With PBE+U, we obtain for NaLi<sub>2</sub>Cu<sub>3</sub>Cl<sub>6</sub> (space group No. 157) an energy of mixing from LiCuCl2 and NaCuCl2 in the P3m1 structure of -6.547 meV/atom.